Formula & Space group & Method & Remark & G_VRH [GPa] & E_VRH [GPa] & Single-crystal elastic constant C11 [GPa] & Single-crystal elastic constant C12 [GPa] & Single-crystal elastic constant C13 [GPa] & Single-crystal elastic constant C33 [GPa] \\
\hline
trigonal NiCrSe₂ & #162 & PET-OMat-S (machine-learned potential) & not the ground state & 27.77 & 75.10 & 132.9 & 83.50 & 57.97 & 110.0 \\